DFT results

[r²SCAN+rVV10] free-standing HfO₂ slab (parent phase: polar orthorhombic Pca21, orientation: (111), cation layers: 5), peroxide-type oxygen adsorption on both sides, 4 O per side per 45 Å² cell, polar c-axis (remark: not checked against measurements): parent-crystal ΔE vs. bulk monoclinic (P21/c) = 44.8 meV per cation